DFT results

Calculations on the Sn solute atom at the (111) surface of Co (space group Fm-3m) (Sn_ad bound to the close-packed B-step with a triangular microfacet, one adatom per 7.3 Å step length, non-reconstructed (332) vicinal slab, 11.3 Å terraces) with PBEsol yield a z − z(unrelaxed step edge) of 0.18 angstrom, a lateral distance from the unrelaxed step edge (positive towards the lower terrace) of 2.24 angstrom and a nearest Sn–Co separation of 2.61 angstrom.